Q: What does r2SCAN+rVV10 give for Ni2TeS2 (space group P-1, triclinic)?
A: The theoretical density is 5.67 g/cc, the energy above the convex hull of competing phases is 64 meV/atom, the cohesive energy is 4.06 eV per atom and the density of states at the Fermi level is 0.47 per eV per atom.

Task: estimate the r2SCAN result for TiPd3Si3 (space group P21/m) (no spin).
Answer: cell volume per atom 14.9 Å³/atom

Q: What does r2SCAN give for Zr2Sb2O7 (space group P42/ncm, tetragonal)?
A: The calculated energy band gap is 1.69 eV.

Task: estimate the r2SCAN+rVV10 result for the hafnium iron arsenide HfFeAs2 (space group P4/nmm, tetragonal).
Answer: ΔHf -0.60 eV per atom